First-principles data

ZrV (Pm-3m) by LDA (remark: doubtful: it includes the strain energy of another functional's geometry) → alloy formation energy referenced to the Im-3m phases of vanadium and zirconium 227.4 meV atom⁻¹